First-principles data

wurtzite GaN (P63mc), iron-silicon pair (Fe_Ga–Si_Ga), charge +1, spin 5/2, about C1 symmetry, nucleus: Ga with 4 N at 1.95 Å, 3.2 Å from the atom with the most spin | hybrid DFT (HSE06) | ⁶⁹Ga quadrupole coupling constant: -2.06 MHz | quadrupolar asymmetry parameter η_Q: 0.63 | Voronoi spin population of the atom: 0.010 electrons | atomic s spin population ρ_s (PAW sphere): 0.002 electrons | PAW-sphere p spin population of the atom: 0.005 electrons | d contribution to the site's PAW-sphere spin magnetisation: 0.004 electrons